compound, space group, system, method, remark, result
monoclinic calcium pyroniobate, "C2/m, monoclinic", -, PET-OMAD-S (machine-learned potential), -, bulk elastic modulus 91 GPa
tetragonal HfVO4, "I41md, tetragonal", -, AM05, -, density of states N(E) averaged over approximately EF ± 0.4 eV 0.376 states/eV per atom; degree of spin polarisation around EF 92.18 %; largest local magnetic moment (spin contribution) 0.984 Bohr magnetons
trigonal TiPt2Se6, "P-3m1, trigonal", at 8 GPa, r2SCAN+D3(BJ), without LO-TO splitting, top zone-centre optical mode 322 1/cm
hexagonal vanadium(IV) telluride, "P-6m2, hexagonal", +1% biaxial strain in the (0001) plane, r2SCAN, -, largest local magnetic moment (spin contribution) 1.203 Bohr magnetons